DFT results

formula, symmetry, system, theory, remark, work function [eV], observed
TiN (titanium nitride), Fm3̄m, "(3 3 2) face, unreconstructed, vicinal to Ti-terminated (111), lowest-energy step-edge termination (PBEsol, midway chemical potentials), least-coordinated atom Ti with 3 neighbours, 0.67 excess N atoms per period relative to bulk and terraces", DFT (PBEsol), not checked against measurements, 4.32, TiN (Fm-3m): work function = 4.6 eV
Pt, Fm-3m, "(132) surface, unreconstructed, vicinal to (111)", DFT (PBEsol), not checked against measurements, 5.50, Pt (Fm-3m): work function = 5.4 eV (approximate)